Zn at the Σ13 (510)[001] symmetric tilt grain boundary in bcc Mo, substituting on the most compressed Mo site, one solute atom per 0.76 nm² by DFT (r2SCAN) (remark: this method missed its lab check) → dopant or impurity segregation energy, bulk Mo substitutional site as zero (negative if trapped) -0.30 eV
Cl/Ge(001)-(2×1), Cl-covered everywhere but the reaction site, reaction SiH4(g) → SiH3* + H* (dissociative adsorption) at the two atoms of one dimer (bare Ge and bare Ge), 2.56 nm² cell by r2SCAN+rVV10 (remark: the adsorbed state is at another site) → difference in zero-point energy between the transition state and the adsorbed state -0.08 eV, ΔZPE_ads before reaction 0.06 eV
Cu2O(100) with 5.6 bridging OH per nm² (a model of copper's native oxide), reaction O-H* + Hf(OtBu)4 → O-Hf(OtBu)3* + tBuOH (Hf(OtBu)4 = tetrakis(tert-butoxo)hafnium), 1.43 nm² cell, gas at 10 Pa by transition-state theory on rev-vdW-DF2//r2SCAN+rVV10 (remark: this method missed its lab check on sticking probabilities; crowded by its periodic images; includes a rearrangement of the surface) → log10 of the net rate per site in s⁻¹ at 150 °C, for this reaction in the absence of competing ones 1.3, log10 of the net rate per site in s⁻¹ at 250 °C, for this reaction in the absence of competing ones -0.1, log10 of the net rate per site in s⁻¹ at 350 °C, for this reaction in the absence of competing ones -1.1, log10 of the net rate per site in s⁻¹ at 450 °C, for this reaction in the absence of competing ones -1.7
carbon at the [1-10] tilt Σ3 (111) symmetric coincidence-site-lattice grain boundary in BCC Nb, one solute atom per 0.76 nm² by RPBE (remark: only its sign in r2SCAN was checked against measurements; a lower structure of the clean boundary exists) → Rice-Wang change in work of separation per solute atom, solute at its most stable site on either fracture surface (negative if embrittling) 0.57 eV
single F-for-O substitution in an amorphous InGaZnO₄ model obtained by cooling at 3 K ps⁻¹, at an O site originally bonded to Ga at 1.90 Å, Zn at 1.92 Å, Zn at 2.01 Å, In at 2.30 Å, Fermi level at the conduction band minimum, against ½F2 and ½O2 by DFT (r2SCAN) (remark: a learned potential made the glass; not checked against measurements; one site in one model; a lower form of another sort isn't counted) → energy required to form the defect in charge state -1 1.88 eV
beta-Si3N4 (P63/m), Ir on Si's site, net spin 2 μB at charge -1 and 1 μB at charge -2 by HISS (remark: the spin is unsure; the carrier changes its orbital on the way; such barriers missed their lab check, and real ones can be far lower) → ΔE_b for e⁻ capture (Marcus), initial charge state -1 0.45 eV
a regular Hf-O bond near the interface of amorphous HfO2 on amorphous SiO2, 2.1 Å into the amorphous HfO2 from interface 1, total charge 0, reaction: Hf-O + H2 → Hf-H + H-O by RPBE (remark: one path at one site in one model; not checked against measurements) → formation energy of the initial state from the neutral site and gas-phase H₂ 0.73 eV, apparent activation energy relative to the separated neutral site and gas-phase H₂ 2.57 eV, energy change from the isolated neutral site and gaseous H₂ to the final state 2.28 eV
anatase TiO2 with 2 Al for Ti and 1 Mo for Ti in 8 formula units, lowest arrangement found, stress-free by HSE06 on r2SCAN+rVV10 geometries (remark: the same calculation in r2SCAN+rVV10 missed its lab check; these methods wrongly put other TiO2 phases below rutile) → energy difference ΔE relative to the rutile structure -62.2 meV per formula unit
gas-phase silylation reaction TiCl₄ + SiH₂Cl₂ → Ti(SiHCl₂)Cl₃ + HCl by PW6B95-D3(BJ)//ωB97X-D3(BJ) (remark: not checked against measurements) → H(products) − H(reactants) at 298 K 152.8 kJ mol⁻¹
reaction 2 NH* → NH2* + N* on N/Ti-terminated TiN(100) by harmonic transition-state theory on optB88-vdW//rev-vdW-DF2 (remark: the same calculation in rev-vdW-DF2 missed its lab check on barriers) → log₁₀(k_1/s⁻¹), forward step, per site with θ = 1 for each adsorbed reactant, T = 200 °C -0.6, log₁₀(k_1/s⁻¹), forward step, per site with θ = 1 for each adsorbed reactant, T = 300 °C 1.5, log₁₀(k_1/s⁻¹), forward step, per site with θ = 1 for each adsorbed reactant, T = 400 °C 3.1, log10 of the reverse rate constant in s⁻¹ at 300 °C, per site at unit coverages 6.3
a shorted capacitor of polar (Pca21) Hf0.5Zr0.5O2 (111) between Ru(0001) electrodes, 6 cation planes thick, ordered alloy, hcp Ru strained to fit the film, abrupt single-domain model, polarization counted from cubic fluorite, with Y in place of all the outermost cations and 1/2 O removed for each outermost cation at its top interface, polarized away from the top interface by r2SCAN+rVV10 (remark: not checked against measurements) → out-of-plane electric field in the film (negative when opposite to the polarization) -3.6 MV/cm
C (Fd-3m), vacancy of C next to a vacancy of C, charge +1, spin 1/2, about Cs symmetry, nucleus: C with 4 C at 1.54 to 1.56 Å, 2.43 Å from the atom with the most spin, mean of 2 alike, the lower in isotropic coupling's size of 2 such by hybrid DFT (HSE06) (remark: may be spin-contaminated) → smallest-magnitude principal value of the ¹³C hyperfine tensor 18.7 MHz, ¹³C hyperfine tensor eigenvalue with the second-largest absolute value 18.9 MHz, largest-magnitude principal component of the carbon-13 HFC tensor 28.0 MHz, part of the ¹³C hyperfine constant a_iso due to core-electron spin polarization -2.89 MHz
a-In-Ga-O (cation ratio In:Ga = 3:1), In atom (bonded to 6 O; 2.61 Å from the defect) at interstitial H (charge -1; as a hydroxyl; nearest metals In at 2.6 Å, In at 2.6 Å, In at 2.7 Å, Ga at 2.8 Å and Ga at 2.9 Å) by DFT (r2SCAN) (remark: such values missed their lab check, which had only other elements; a learned potential made the glass; it may ionize in a larger cell; metals trap two of the electrons, and in HSE06 such forms are almost never as stable as charge +1) → ¹¹⁵In nuclear quadrupole coupling constant (C_Q) 59 MHz, EFG asymmetry parameter η 0.33
clean (111) facet of Cu, MoOCl4 adsorbed, 0.88 nm² cell, gas at 10 Pa by transition-state theory on rev-vdW-DF2//r2SCAN+rVV10 (remark: this method missed its lab check on desorption) → log10 θ_eq of the intact molecule at 250 °C, neglecting reactions 0.0
cleavage of the TiCl(OH)–OH bond in gas-phase TiCl(OH)₂ by PBE0-D3(BJ)//ωB97X-D3(BJ) (remark: not checked against measurements) → ΔE_diss(0 K) 4.92 eV
methylated amorphous SiO2 (a model of SiOCH), with 2.8 Si-CH3 and 1.4 OH per nm², reaction O-H* + Ru(tmm)(CO)3 → O-Ru(CO)3(tmm·H)* (Ru(tmm)(CO)3 = tricarbonyl(trimethylenemethane)ruthenium) at a full inhibitor layer of (dimethylamino)dimethyl(octyl)silane (bound by SiMe2(nOct)(NMe2) + H* → SiC10H23* + C2H7N; 0.7 per nm²), 1.45 nm² cell, gas at 10 Pa by transition-state theory on ωB97M-V//r2SCAN+rVV10 (remark: not checked against measurements; one patch of a glass that a learned potential made; the slab may have a lower form; with estimated vibrations) → log10 of the forward rate constant from the adsorbed state (s⁻¹) at 250 °C -13.1